First-principles data

* monoclinic indium gallium zinc oxide (InGaZnO$_{4}$) (space group P2/m, no. 10), interstitial F atom complexed with substitutional Al on the Ga site (F$_{\mathrm{i}}$–Al$_{\mathrm{Ga}}$), Ga and Zn ordered in rows, charge +2, spin 3/2, about C1 symmetry, nucleus: In with 6 O at 2.13 to 2.27 Å, 3.31 Å from the atom with the most spin: DD-PBE0 on HSE06 geometries (remark: the isotropic part lacks core polarization) A$_{iso}$(¹¹⁵In) -5.76 MHz, anisotropic ¹¹⁵In hyperfine interaction constant b (A∥ = a + 2b) -0.10 MHz
* cubic indium sesquioxide, missing O atom complexed with substitutional Mg on the In site (v$_{\mathrm{O}}$–Mg$_{\mathrm{In}}$), charge +2, spin 1/2, on the In site with 6 O at a mean 2.19 Å, about C1 symmetry, nucleus: In with 5 O at 2.10 to 2.21 Å, 2.61 Å from the atom with the most spin: DD-PBE0 on HSE06 geometries (remark: the isotropic part lacks core polarization) A$_{iso}$(¹¹⁵In) -150 MHz, anisotropic ¹¹⁵In hyperfine interaction constant b (A∥ = a + 2b) 1.11 MHz